DFT results

Within hybrid DFT (HSE06), Sc₃RhGaAl₂SnGe (Ima2, #46) is found to have a density of states within about 0.4 eV of the Fermi level of 0.261 states/eV per atom.

Within PET-OMat-S (machine-learned potential), UPtP2 (P4/nmm) (remark: without LO-TO splitting) is found to have a highest zone-center phonon frequency of 331 cm-1.

Within PET-MAD-S 1.6 (machine-learned potential), SrZnF4 (Cmcm) is found to have a shear modulus (Hill average) of 25.87 GPa, a Young's modulus (Hill average) of 67.76 GPa, a Poisson's ratio (Hill average) of 0.310, a longitudinal speed of sound in a polycrystal of 4.557 km/s, a transverse speed of sound in a polycrystal of 2.393 km/s and an elastic Debye temperature of 330.4 K.

the Ni-Ti compound NiTi (P31m, #157) (uniaxial [0001] strain of -1%) was studied in DFT-PBEsol, where its lattice constant a equals 7.190 Å, its lattice constant c equals 5.233 Å, its density equals 6.797 g/cm³, its mean distance to the nearest neighbour equals 2.458 Å, its shortest distance from Ni to its first shell of neighbours equals 2.411 Å and its longest distance from Ni to its first shell of neighbours equals 2.822 Å. Experiment gives unstrained NiTi (phase not stated) a density of 6.45 g/cm³ (55-Nitinol, near-equiatomic).

Within DFT (r2SCAN), VWCN (P3m1, #156) (uniaxial [11̄00] strain of +0.8%) is found to have a volume of 9.7 Å³/atom.

Within DFT (r2SCAN), the magnesium tin oxide Mg₆SnO₈ (Fm3̄m, #225) (ε_biax = -1.5% in the (001) plane) is found to have an energy relative to the unstrained cell of 4.395 meV/atom and a mean in-plane stress, positive in tension of -4.391 GPa.

the Co-Ni compound Co₂Ni₇ (P3̄1m, #162) was studied in LDA (VWN), where its density of states within about 0.2 eV of the Fermi level equals 1.274 states/eV per atom, its spin polarisation near the Fermi level equals -74.29 % and its largest spin moment on one atom equals 1.659 μB.

Within DFT (r2SCAN), ScRhGaAl4 (P4/mmm) is found to have an elastic constant C33 of 205.6 GPa, an elastic constant C44 of 73.61 GPa, a Poisson's ratio (Hill average) of 0.232, a longitudinal speed of sound in a polycrystal of 6.636 km/s, a transverse speed of sound in a polycrystal of 3.922 km/s and an elastic Debye temperature of 505.6 K.